Calculated properties

reaction MoF6(g) + 2 (CH3)3CNH2(g) → Mo(s) + 2 CH3C(CH2)CH3(g) + N2(g) + 6 HF(g) by ωB97M(2) with measured sublimation enthalpies (remark: the same calculation in ωB97M-V missed its lab check) => reaction enthalpy at 298 K 2.12 eV
reaction Ru(Me-amd)2(CO)2(g) + 1/2 SiH(CH3)3(g) → Ru(s) + 1/2 Si(CH3)3(N(C(CH3)(NCH3))(CH3))(g) + 2 CH3NHCHCH2(g) + 2 CO(g) + 1/2 N2(g), Me-amd: N,N'-dimethylacetamidinate by CCSD(T) with measured sublimation enthalpies => reaction enthalpy at 298 K 1.48 eV